{"formula": "PdAuSn₈", "sg": "C222, #21", "case": "+0.75% biaxial strain in the (001) plane", "xc": "DFT-PBEsol", "V/N [A^3/atom]": 24.4}
{"formula": "TaNbO₅", "sg": "Pm, #6", "case": "+2% uniaxial strain along [100]", "xc": "LAK", "computed bandgap [eV]": 2.47}
{"formula": "Ta₃Li", "sg": "Pm3̄n, #223", "xc": "DFT-PBE", "DOS within ~0.2 eV of EF [states/eV per atom]": 1.188}
{"formula": "NaGe₂N₃", "sg": "Cmc2₁, #36", "case": "-0.75% uniaxial strain along [010]", "xc": "r2SCAN+D3(BJ)-ATM", "strain energy per atom [meV atom⁻¹]": 0.461, "stress along the uniaxial loading direction (positive for tension) [GPa]": -1.622}
{"formula": "LuCuS2", "sg": "P3m1", "xc": "DFT-PBEsol", "remark": "without LO-TO splitting", "highest phonon wavenumber at q = 0 (without LO–TO splitting) [cm^-1]": 349}
{"formula": "GeSi₂O₆", "sg": "C222, #21", "case": "+1% uniaxial strain along [001]", "xc": "PBE0@PBE", "computed smallest direct gap [eV]": 6.979}
{"formula": "cubic SrTiO₃", "sg": "Pm3̄m, #221", "case": "+1.5% biaxial strain in the (001) plane, other dimensions held", "xc": "DFT-PBE", "mean nearest-neighbor separation [Å]": 2.150, "shortest Sr–neighbor distance in the first coordination shell [Å]": 2.808, "longest Sr–X distance (X = first-shell neighbor) [Å]": 2.829}
{"formula": "Co2AgAl3", "sg": "Cm", "case": "at 1.5 GPa", "xc": "DFT-PBE", "V/N [A^3/atom]": 13.5}
{"formula": "LaScB₂Se₆", "sg": "R3̄, #148", "case": "on the lattice of LaScB2S6", "xc": "DFT-r2SCAN", "mean nearest-neighbor separation [Å]": 2.065, "average first-shell bond length around the Se site [Å]": 1.902}
{"formula": "Co3Cu4Al", "sg": "P3m1", "xc": "SevenNet-0 (machine-learned potential)", "isotropic shear modulus μ (Hill approximation) [GPa]": 41.27, "isotropic Young's modulus in the Voigt–Reuss–Hill (VRH) scheme [GPa]": 113.7, "C11 [GPa]": 220.7, "C12 [GPa]": 146.1, "C13 [GPa]": 99.84, "C33 [GPa]": 259.6}
{"formula": "Sc₄YN₅", "sg": "I4/mmm, #139", "case": "-0.5% uniaxial strain along [001]", "xc": "DFT-PBEsol", "DOS within ~0.2 eV of EF [states/eV per atom]": 0.029, "strain energy per atom [meV atom⁻¹]": 0.371, "stress along the uniaxial loading direction (positive for tension) [GPa]": -1.883}
{"formula": "ordered Sn₀.₂Si₀.₈C", "sg": "I4̄m2, #119", "xc": "DFT-PBE", "Debye temperature from elastic wave velocities [K]": 878.3}
{"formula": "CePd₂Si₂", "sg": "I4/mmm, #139", "case": "-2.4% biaxial strain in the (001) plane", "xc": "LDA (VWN)", "computed bandgap [eV]": 0.00, "measured": "unstrained CePd2Si2 (I4/mmm): band gap 0 eV (a metal, no gap)"}
{"formula": "HfZrS₃O", "sg": "Immm, #71", "case": "Imm2 order with 57% unlike pairs", "xc": "MACE-MPA-0 (machine-learned potential)", "heat of formation [eV/atom]": -1.81}
{"formula": "RuPdNiSi6", "sg": "P3m1", "xc": "DFT (LDA)", "heat of formation [eV/atom]": -0.38}
{"formula": "ordered Sn₀.₂₅Si₀.₇₅O₂", "sg": "C2, #5", "case": "-3.6% biaxial strain in the (001) plane, other dimensions held", "xc": "HSE06@PBE", "computed smallest direct gap [eV]": 5.350}
{"formula": "ordered MgS₀.₅Se₀.₅", "sg": "P4̄m2, #115", "xc": "DFT-PBE", "computed smallest direct gap [eV]": 2.750}
{"formula": "Li₂CuCl₃", "sg": "P3̄m1, #164", "xc": "WC", "V/N [A^3/atom]": 16.4}
{"formula": "Pb₄S₂SeTe", "sg": "Pmm2, #25", "xc": "rev-vdW-DF2", "remark": "without LO-TO splitting", "highest phonon wavenumber at q = 0 (without LO–TO splitting) [cm^-1]": 231}
{"formula": "YIn₃O₆", "sg": "R3, #146", "xc": "DFT (LDA)", "V/N [A^3/atom]": 12.8}
{"formula": "NbP", "sg": "P6̄m2, #187", "xc": "PET-MAD-S 1.6 (machine-learned potential)", "isotropic shear modulus μ (Hill approximation) [GPa]": 112.7, "isotropic Young's modulus in the Voigt–Reuss–Hill (VRH) scheme [GPa]": 276.7, "energy difference ΔE with respect to the I41md phase [meV atom⁻¹]": -7.01, "ν (Hill average)": 0.227, "longitudinal wave velocity of the polycrystalline aggregate [km s⁻¹]": 7.041, "polycrystalline transverse sound velocity [km s⁻¹]": 4.184}
{"formula": "AuCuSb", "sg": "Pmm2, #25", "case": "-1.5% biaxial strain in the (001) plane", "xc": "PBEsol+D3(BJ)", "DOS within ~0.2 eV of EF [states/eV per atom]": 0.376}
{"formula": "Pd6MnO8", "sg": "Fm-3m", "case": "on the lattice of Ni6MnO8", "xc": "DFT-PBE", "DOS within ~0.4 eV of EF [states/eV per atom]": 0.562, "spin polarization around the Fermi energy [%]": -18.28, "maximum site-projected spin moment [μB]": 2.493}
{"formula": "MgHf₂O₅", "sg": "Cmcm, #63", "xc": "SevenNet-0 (machine-learned potential)", "isotropic shear modulus μ (Hill approximation) [GPa]": 59.15, "isotropic Young's modulus in the Voigt–Reuss–Hill (VRH) scheme [GPa]": 155.6, "ν (Hill average)": 0.316, "longitudinal wave velocity of the polycrystalline aggregate [km s⁻¹]": 5.565, "polycrystalline transverse sound velocity [km s⁻¹]": 2.888, "Debye temperature from elastic wave velocities [K]": 404.1}
{"formula": "SrAg2As2", "sg": "P4/nmm", "xc": "DFT-PBEsol", "density [g cm⁻³]": 7.003, "mean nearest-neighbor separation [Å]": 2.743, "unit-cell parameter a [Å]": 4.380, "lattice constant c [Å]": 11.20, "average first-shell bond length around the Ag site [Å]": 2.658}
{"formula": "Ti₃TaNb₄Ru₈", "sg": "P4mm, #99", "case": "+1% biaxial strain in the (100) plane", "xc": "SCAN", "DOS within ~0.4 eV of EF [states/eV per atom]": 0.699}
{"formula": "ScGa₃O₆", "sg": "Cm, #8", "case": "+1% biaxial strain in the (001) plane", "xc": "GFN1-xTB (tight binding)", "V/N [A^3/atom]": 10.5}
{"formula": "BaCuF₄", "sg": "Cmc2₁, #36", "case": "+1.5% biaxial strain in the (001) plane", "xc": "DFT-PBE", "magnetization M [μB/atom]": 0.17}
{"formula": "CsKBr2", "sg": "P-3m1", "case": "+1.5% biaxial strain in the (0001) plane, other dimensions held", "xc": "PET-OMat-S (machine-learned potential)", "frequency of the lowest Γ-point optical mode (negative values denote imaginary frequencies) [cm^-1]": 44.03}
{"formula": "Ti₄AlC₂As", "sg": "P6̄m2, #187", "case": "+1% uniaxial strain along [1-100]", "xc": "MACE-MPA-0 (machine-learned potential)", "V/N [A^3/atom]": 13.6}
{"formula": "W2SSeTe2", "sg": "P3m1", "xc": "GW (G0W0@PBE)", "computed bandgap [eV]": 0.84}
{"formula": "Sr₂PbNbO₆", "sg": "P4/mmm, #123", "xc": "MACE-MPA-0 (machine-learned potential)", "bulk modulus B [GPa]": 114}